First-principles data

Q: What does PET-OMat-S (machine-learned potential) give for CGe₃Si₂Sn₂ (space group Cm) ((100) biaxial strain, ε = +3%)?
A: The volume is 23.0 Å³ per atom.